Computed values

Cu7Sn6 in R32 was studied in DFT (r2SCAN), where its formation energy from the elements equals 0.02 eV atom⁻¹.
rock salt MnN in Fm-3m, #225 was studied in OFR2, where its formation energy from the elements equals -0.50 eV atom⁻¹.